{"formula": "(001)-oriented SrZrO3/BaZrO3 perovskite superlattice", "case": "1 + 1 cation planes per period, cell relaxed to zero stress, P21/m", "xc": "r2SCAN+rVV10", "remark": "not checked against measurements; its symmetry isn't settled", "mean bond length of Sr [Å]": 2.773, "shortest bond of Sr [Å]": 2.595, "effective coordination number of Sr": 9.2, "largest displacement of Sr from its ideal site [Å]": 0.07, "mean bond length of Ba [Å]": 2.888, "shortest bond of Ba [Å]": 2.649}